{"formula": "amorphous HfO₂ with a surface F density of 6.7 nm⁻²", "case": "(cyclopentadienyl)tris(dimethylamido)hafnium adsorbed, at a gas pressure of 10 Pa, in a 1.19 nm² simulation cell", "xc": "transition-state theory on r2SCAN+rVV10", "remark": "not checked against measurements; one patch of a glass that a learned potential made; the slab has a lower form", "log10 θ_mol,eq (fractional, non-reactive) at 250 °C": 0.0}